Simulation summary

Rb4KI5 (space group I4/mmm), (100) surface, 10.2 Å film by LDA -> electron affinity (EA) 2.30 eV
InHg₂CuSe₄ (space group No. 8), (010) face, 6.3 Å film by r2SCAN -> electron affinity (EA) 4.25 eV
AlRbS₂ (space group No. 40), (110) face, 5.2 Å film by HSE06 -> electron affinity (EA) 2.21 eV
Rb₅H₃Cl₂ (space group No. 12), (010) face, 6.5 Å film by HSE06 (remark: doubtful: the cells may differ in a second way, such as a distortion that only some of them made, so their differences needn't come from the stated change) -> electron affinity (EA) 0.64 eV
CsLuTe2 (space group R-3m), (11-20) surface, 6.6 Å film by r2SCAN -> electron affinity (EA) 2.58 eV
CdBeSe₂ (space group No. 33), (100) face, 10.1 Å film by TASK -> electron affinity (EA) 2.81 eV
GeSbSe (space group C2/m), sheet, 1 layer by PBEsol+D3(BJ) -> electron affinity (EA) 4.35 eV
chalcopyrite CuBSe₂, (110) face, 3.7 Å film by HISS -> electron affinity (EA) 3.35 eV
magnesium nitride (space group No. 194), (101̄0) face, 12.0 Å film by PBEsol -> electron affinity (EA) 3.12 eV
CrPdO₄ (space group No. 109), (110) face, 6.7 Å film by MGGAC -> electron affinity (EA) 6.67 eV
ZnPbSeTe (space group No. 156), free-standing 2D crystal, 3 layers by r2SCAN+D3(BJ) (remark: doubtful) -> electron affinity (EA) 4.49 eV
SrYAgSTe2 (space group Cmcm), (010) surface, 14.3 Å film by HSE06 -> electron affinity (EA) 2.20 eV
Pb₂SrTe₃ (space group No. 164), (112̄0) face, 4.6 Å film by sX-LDA -> electron affinity (EA) 2.94 eV
ScRbTe₂ (space group No. 166), (112̄0) face, 8.5 Å film by HISS -> electron affinity (EA) 2.49 eV
PbIn₂F₄ (space group No. 139), free-standing 2D crystal, 3 layers by r2SCAN -> electron affinity (EA) 3.55 eV
Cd2OS (space group Cmc21), (110) surface, 7.0 Å film by r2SCAN (remark: doubtful: the cells may differ in a second way, such as a distortion that only some of them made, so their differences needn't come from the stated change) -> electron affinity (EA) 4.54 eV
AgCrO3F (space group C2/m), sheet, 2 layers by r2SCAN+rVV10 -> electron affinity (EA) 6.13 eV
Pb₂CaO₂Cl₂, substitutional tin on the lead site (Sn_Pb) in a sheet, 1 in 10 by PBEsol (remark: doubtful) -> electron affinity (EA) 3.17 eV
SnCd₂Br₆ (space group No. 12), free-standing 2D crystal, 1 layer by r2SCAN+D3(BJ) -> electron affinity (EA) 3.43 eV
AlInSe₂ (space group No. 2), (010) face, 15.1 Å film by HSE06 -> electron affinity (EA) 3.94 eV
ZrBrCl, neutral chlorine vacancy (V_Cl) in a sheet, 36-atom cell by PBEsol -> electron affinity (EA) 3.87 eV
InGaAl2P4 (space group I-42m), (100) surface, 13.9 Å film by PBEsol -> electron affinity (EA) 4.17 eV
Pt₂Se₃Te (space group No. 11), free-standing 2D crystal, 1 layer by MS-B86bl -> electron affinity (EA) 4.57 eV
BaSr4O5 (space group C2/m), (010) surface, 3.7 Å film by HSE06 -> electron affinity (EA) 1.02 eV